[a learned potential, on a structure that it relaxed and DFT didn't] HfTiN2 (hafnium titanium nitride) [R-3m], partner: Ni(111): interfacial work of adhesion to (111)-oriented nickel, with both relaxation and energies from an ML potential rather than DFT = 2.88 J/m²